DFT results

Calculations on an O atom (bonded to 2 In and 1 Ga at 1.84 to 2.09 Å) in amorphous oxide of In and Ga in the atomic ratio 1:2 (defect-free, quenched sample 8) with r²SCAN with semicore states (remark: such values missed their lab check; a learned potential made the glass) yield a quadrupole coupling C_Q of ¹⁷O of -4.71 MHz.
Calculations on a C atom (bonded to 3 H and C) of intact adsorbed acetic acid on fluorine-terminated m-HfO2(001) with a bridging F density of 7.6 nm⁻² (coverage 0.95 per nm²) with r²SCAN ΔSCF on r²SCAN+rVV10 geometries (remark: not checked against measurements; one of several forms of this termination; the surface is metastable, as it has a lower form) yield a core-level C 1s binding-energy shift (relative to C bonded to 3 H and C in gaseous AcOH) of -0.03 eV, an initial-state part of the C 1s shift (relative to C bonded to 3 H and C in gaseous AcOH) of 0.96 eV and a final-state (screening) part of the C 1s shift (relative to C bonded to 3 H and C in gaseous AcOH) of -0.99 eV.